Computed values

methyl-terminated amorphous SiO₂ with residual OH (2.8 Si-CH₃ and 1.4 OH per nm²), a model of SiOCH, CF3C2H4SH adsorbed, simulation cell cross-section 1.45 nm²
functional: HSE06-D3(BJ)//r2SCAN+rVV10
remark: not checked against measurements; one patch of a glass that a learned potential made; the slab may have a lower form
molecular adsorption energy (negative if bound): -0.74 eV

bare Cu(111), isopropoxodimethylaluminium adsorbed on a full inhibitor layer of acetic acid (bound by AcOH → C2H3O2* + ½ H2; 6.7 per nm²), less one molecule per cell,, 1.48 nm² cell
functional: r2SCAN+rVV10
remark: not checked against measurements
molecular adsorption energy (negative if bound): -1.37 eV

bare (110) face of tungsten, NH3 adsorbed on a full inhibitor layer of acetylacetone (enol) (bound by Hacac → C5H7O2* + ½ H2; 2.7 per nm²), simulation cell cross-section 1.48 nm²
functional: r2SCAN+rVV10
remark: this method missed its lab check on layers' densities and losses
molecular adsorption energy (negative if bound): -0.44 eV

amorphous HfO2 with 6.7 OH per nm², carrying the product of O-H* + RuCp2 → O-Ru(C5H5)* + CpH, H2 adsorbed, simulation cell cross-section 1.19 nm²
functional: ωB97M-V//r2SCAN+rVV10
remark: not checked against measurements; one patch of a glass that a learned potential made; the reference surface relaxed to a lower form
molecular adsorption energy (negative if bound): -0.26 eV

amorphous Si₃N₄ with 4.3 NH₂ and 4.3 NH per 100 Å² of surface, Si2H6 adsorbed, simulation cell cross-section 1.16 nm²
functional: r2SCAN+rVV10
remark: not checked against measurements; one patch of a glass that a learned potential made; the slab has a lower form
molecular adsorption energy (negative if bound): -0.49 eV

bare (0001) face of ruthenium, tetrakis(dimethylamido)hafnium adsorbed on a full inhibitor layer of butanal (bound by butanal → C4H7O* + ½ H2; 3.8 per nm²), less one molecule per cell,, simulation cell cross-section 1.57 nm²
functional: rev-vdW-DF2//r2SCAN+rVV10
remark: not checked against measurements
molecular adsorption energy (negative if bound): -0.55 eV

amorphous TiO2 with 4.1 OH per nm², tetrakis(dimethylamido)hafnium adsorbed on a full inhibitor layer of ethanol (bound by EtOH + OH* → C2H5O* + H2O; 4.1 per nm²), 1.46 nm² cell
functional: optB88-vdW//r2SCAN+rVV10
remark: not checked against measurements; one patch of a glass that a learned potential made
molecular adsorption energy (negative if bound): -1.81 eV

bare (110) face of molybdenum, MoCl5 adsorbed on a full inhibitor layer of 1-octanethiol (bound by OctSH → C8H17S* + ½ H2; 5.9 per nm²), simulation cell cross-section 1.54 nm²
functional: optB88-vdW//r2SCAN+rVV10
remark: not checked against measurements; the adsorbed precursor is ionized, so this holds only at about one per cell
molecular adsorption energy (negative if bound): -1.20 eV

bare TiN(100) slab, H2 adsorbed on a full inhibitor layer of acetylacetone (enol) (bound by Hacac → C5H7O2* + ½ H2; 3.4 per nm²), simulation cell cross-section 1.78 nm²
functional: optB88-vdW//r2SCAN+rVV10
remark: r2SCAN+rVV10 missed its lab check on layers' densities and losses
molecular adsorption energy (negative if bound): -0.20 eV

amorphous Si2N2O with 1.7 NH2, 3.4 OH and 3.4 NH per nm², Ge2H6 adsorbed, 1.18 nm² cell
functional: HSE06-D3(BJ)//r2SCAN+rVV10
remark: not checked against measurements; one patch of a glass that a learned potential made; the slab has a lower form
molecular adsorption energy (negative if bound): -0.61 eV

a-Al₂O₃ (7.2 OH/nm²), MoOF4 adsorbed on a full inhibitor layer of aniline (bound by aniline + OH* → C6H6N* + H2O; 4.5 per nm²), simulation cell cross-section 1.11 nm²
functional: rev-vdW-DF2//r2SCAN+rVV10
remark: not checked against measurements; one patch of a glass that a learned potential made; the slab has a lower form
molecular adsorption energy (negative if bound): -0.39 eV

bare Pt(111), MoO2Cl2 adsorbed on a full inhibitor layer of (dimethylamino)trimethylsilane (bound by SiMe3(NMe2) → SiC5H14N* + ½ H2; 1.8 per nm²), less one molecule per cell,, 1.67 nm² cell
functional: optB88-vdW//r2SCAN+rVV10
remark: not checked against measurements
molecular adsorption energy (negative if bound): -1.18 eV

hydroxylated monoclinic ZrO₂(1̄11) with 4.5 bridging OH nm⁻², HfI4 adsorbed, simulation cell cross-section 1.33 nm²
functional: optB88-vdW//r2SCAN+rVV10
remark: not checked against measurements; includes a rearrangement of the surface
molecular adsorption energy (negative if bound): -2.96 eV